{"compound": "Y4As3Te", "space_group": "No. 47", "method": "r²SCAN+rVV10", "interband ε2 (3 eV)": 9.7, "interband ε2 (5 eV)": 9.9}